Crystal	Symmetry	Case	Functional	Remark	Result
ordered Mg0.25Cd0.75S0.75Se0.25	Cm	-	MS1	-	directionally averaged hole effective mass (harmonic mean) 0.420 m₀
SrYAuSe3	P2_1/m	-	optB88-vdW	-	directionally averaged hole effective mass (harmonic mean) 0.384 m₀
ordered Sr0.5Ca0.5Mg2O3	C2/m	-	mBEEF	-	directionally averaged hole effective mass (harmonic mean) 0.976 m₀
ordered RaI0.5Br3.5	P1	-	GGA-PBEsol	doubtful	directionally averaged hole effective mass (harmonic mean) 1.443 m₀
ordered Mg0.5Zn0.5Te	Fdd2	-	r²SCAN	-	directionally averaged hole effective mass (harmonic mean) 0.337 m₀
ordered MgTe0.75S0.25	Amm2	-	r²SCAN	-	directionally averaged hole effective mass (harmonic mean) 0.556 m₀
CoPSe	Pca2_1	-	r²SCAN	doubtful	directionally averaged hole effective mass (harmonic mean) 0.454 m₀
BaSrMgH6	P3m1	-	WC	-	directionally averaged hole effective mass (harmonic mean) 0.804 m₀
Ca6HfSe5S3	Fmm2	-	GGA-PBEsol	-	directionally averaged hole effective mass (harmonic mean) 0.545 m₀; VRH shear modulus G 32.15 GPa; VRH Young's modulus 79.04 GPa; highest Gamma-point phonon wavenumber of the calculated cell 280.8 cm⁻¹; ΔH_mix relative to Ca6HfS8 (Fm-3m) and Ca6HfSe8 (Fm-3m) 9.310 meV per atom; Poisson's ratio from the Hill-averaged bulk and shear moduli 0.229
ordered FeSi0.875Ge0.125	R3	-	r²SCAN	-	directionally averaged hole effective mass (harmonic mean) 3.603 m₀; ΔH_mix relative to FeSi (P213) and FeGe (P213) 22.62 meV per atom
MgHg2ZnSe4	I-42m	-	SCAN+rVV10	-	directionally averaged hole effective mass (harmonic mean) 0.162 m₀; ΔH_mix relative to Hg3ZnSe4 (I-42m) and Mg3ZnSe4 (I-42m) 7.387 meV per atom
BiInSb2Se6	Cm	free-standing 2D crystal, 1 layer	r2SCAN+D3(BJ)	-	directionally averaged hole effective mass (harmonic mean) 0.820 m₀
CaMgSi2P4	I-4	-	GGA-PBEsol	-	directionally averaged hole effective mass (harmonic mean) 0.499 m₀
Sr5N2Se2	C2/m	-	DFT-LDA	-	directionally averaged hole effective mass (harmonic mean) 1.190 m₀
CdAlCl4	P-1	free-standing 2D crystal, 1 layer	DFT-LDA	doubtful	directionally averaged hole effective mass (harmonic mean) 4.547 m₀
ordered ZnS0.2Se0.6Te0.2	R3m	-	PBEsol+D3(BJ)	-	directionally averaged hole effective mass (harmonic mean) 0.261 m₀